First-principles data

Task: estimate the HISS result for an N dangling bond (backed by two Ga and one Al) with O in place of the N near the interface of Al2O3 on Al0.25Ga0.75N(0001) (distance from interface 2 1.3 Å, within Al0.25Ga0.75N, (000-1) N-face in contact with Al2O3) (remark: one site in one model; shallow levels aren't counted).
Answer: charge state stable throughout the band gap of Al0.25Ga0.75N 0.00 e